DFT results

| crystal | system | theory | remark | result |
|---|---|---|---|---|
| EtSH adsorbed on hydroxylated α-Al2O3(0001), with 5.1 terminal OH and 5.1 bridging OH per nm² | undissociated, 0.73 molecules/nm² | RPBE-D3//r2SCAN+rVV10 | not checked against measurements | ΔE_ads (negative means binding) -0.61 eV |
| amorphous WO3 | reaction W-O + HCl → W-Cl + H-O of one molecule with one W-O bond, at one 1.81 Å bond picked as typical, with the attacked W bonded to 4 O, and the leaving O to 2 W at an angle of 124° to the bond | r2SCAN+rVV10 | not checked against measurements; a learned potential made the glass; its cells are open ones, with large voids; the search is unsure in glasses with a metal | encounter complex energy relative to the infinitely separated molecule and glass -0.53 eV |